formula; space group; measured; functional; remark; heat of formation [eV per atom]
Bi3 In6 Se1 Te2; C2/m; -; DFT (LDA); doubtful: it includes the strain energy of another functional's geometry; -0.1
B1 Ba1 Na1 O3; C2/m; -; RPA@r2SCAN; -; -2.8
Hf3 S4 Se2; P3m1; -; DFT (LDA); doubtful: it includes the strain energy of another functional's geometry; -1.6
Au1 Hf1 Nb1 Ta1; I4/mmm; -; MS1; -; -0.2
C1 W1; Cmcm; C1 W1 (hexagonal, P-6m2): formation enthalpy -9.1 kcal/mol; PET-MAD-S 1.6 (machine-learned potential); -; 0.4
B1 Ba3 N3; P4/mmm; -; DFT-PBEsol; -; -0.9
B2 Ba1 Hf1 O6; R-3; -; DFT-PBEsol; -; -3.0
Cd1 Hg3 S3 Se1; R3m; -; DFT-PBEsol; -; -0.3
Br2 Cl4 Fr2 Na1 Sc1; I4/mmm; -; PET-MAD-S 1.6 (machine-learned potential); -; -2.3
Se1 Sn3 Te5 Zn3; Cm; -; SCAN; doubtful: it includes the strain energy of another functional's geometry; -0.3
As1 K1 Li2; Pmmn; -; DFT-PBEsol; -; -0.6
C4 Mo1 Ti3; R-3m; -; DFT-r2SCAN; -; -0.8